Simulation summary

With r2SCAN's bands fitted to HSE06's (with spin-orbit coupling), we obtain for CaPo [#194] (temperature: 900, bands: hse06, carriers: electrons, doping: 19) a band gap used in the calculation (HSE06 with spin-orbit coupling) of 1.34 eV.
Calculations on La₆OsTe₂ [#189] with r2SCAN+rVV10 yield a net spin moment of 0.01 Bohr magnetons per atom.
Calculations on Ce2Ta3Nb3S12 [P-62m] (temperature: 300) with Boltzmann equation in r2SCAN yield a r2SCAN average phonon linewidth-to-frequency ratio at 300 K of 0.4 % and a relative coherence contribution to the lattice thermal conductivity at 300 K (BTE, r2SCAN) of 1.32 %.
Calculations on Bi₂MnTiO₆ [#7] with r2SCAN+U, at 0 K, by one route yield a spontaneous polarization Ps of 96.0 μC cm⁻².
With DFT (r2SCAN), we obtain for BiGaO₃ [#26] a bulk modulus of 104 GPa.
Calculations on NiZrS2 [P3m1] with hybrid DFT (HSE06) yield a calculated lowest direct bandgap of 1.00 eV.
With r2SCAN+U, we obtain for Cu₂SiO₄ [#141] a bulk modulus of 115 GPa.
Calculations on Ac₂CuSbSe₅ [#62] with r2SCAN+rVV10 yield an enthalpy of formation of -1.45 eV/atom.
With Boltzmann equation in PET-MAD, on a structure that the potential relaxed and DFT didn't, we obtain for ordered Ge₀.₇₅Si₀.₂₅O₂ [#47] (temperature: 300, grain: 20) an average κL at 300 K (MLIP, BTE) of 37.98 W m⁻¹ K⁻¹, a lattice contribution to the thermal conductivity at 300 K, maximum over all directions (Boltzmann transport, machine-learnt potential) of 51.96 W m⁻¹ K⁻¹, a smallest principal value of the MLIP-based BTE lattice thermal conductivity tensor at 300 K of 28.47 W m⁻¹ K⁻¹, a κph anisotropy ratio (max/min, 300 K, MLFF + BTE) of 1.83, an orientation-averaged phonon thermal conductivity at 300 K excluding phonon-isotope scattering (BTE with MLIP force constants) of 39.96 W m⁻¹ K⁻¹ and an avg. phonon linewidth/frequency (300 K, BTE, ML potential) of 0.87 %.
Calculations on the (201) La₅Pb₂Ge₂ surface [#64] with DFT (r2SCAN) yield a surface energy σ of 0.86 J/m2.
With DFT (r2SCAN), we obtain for V3CAs [Cmcm] a G of 87 GPa and a tensile modulus of 229 GPa.
Calculations on FeNbO₄ [#18] with r2SCAN+U, with HSE06's ε∞ yield a highest Γ-point phonon frequency including LO–TO splitting of 825 1/cm.
Calculations on MnGeO₄ [#65] (temperature: 300) with hybrid DFT (HSE06) (remark: without scattering by spins) yield a κL along the highest-κL direction (BTE, HSE06, 300 K) of 68.35 W m⁻¹ K⁻¹, an average isotopically pure lattice thermal conductivity at 300 K (BTE, HSE06) of 49.05 W m⁻¹ K⁻¹, a lattice thermal conductivity κa at 300 K (Boltzmann transport, HSE06 hybrid functional) of 41.03 W m⁻¹ K⁻¹, a b-axis lattice thermal conductivity at 300 K (HSE06, phonon BTE) of 32.84 W m⁻¹ K⁻¹ and a BTE-predicted c-direction phonon thermal conductivity κph at 300 K in HSE06 of 68.35 W m⁻¹ K⁻¹.
Calculations on cubic BAs with Meep, on r2SCAN with the gap of HSE06 yield a 193 nm extinction ratio as a wire-grid polarizer of 31.9 dB and a transmission of the wire grid at 193 nm of 41 %.
Calculations on CaAl₂Si₂ [#164] with DFT (r2SCAN) yield a G of 47 GPa and a tensile modulus of 115 GPa.
With r2SCAN+rVV10, we obtain for the (101̄) Cs₂MgGeTe₄ surface [#15] a surface energy σ of 0.24 J/m2.